Simulation summary

orthorhombic In6YLa5 [Immm] | r2SCAN | computed band gap: 0.00 eV
tetragonal GaRuV [I4mm] | LDA | computed band gap: 0.00 eV
trigonal ordered CsYS1.5Te0.5 [P3m1] | HISS+SOC | computed band gap: 1.68 eV
tetragonal AuYO (1 0 0) surface [P4/nmm], 7.6 Å thin film | HISS+SOC | computed band gap: 0.75 eV
orthorhombic Zn8Au3AgZr4 [Imm2] | PBEsol | computed band gap: 0.00 eV
cubic Al2RhIr (1 1 0) surface [Fm-3m], 6.3 Å thin film | PBEsol | computed band gap: 0.00 eV
tetragonal CrTi2Zr2N5 (1 1 0) surface [I4/mmm], 6.6 Å thin film | HSE06 | computed band gap: 0.00 eV
tetragonal K2CsAsO4 (1 0 0) surface [I-42m], 15.9 Å thin film | HSE03 | computed band gap: 4.19 eV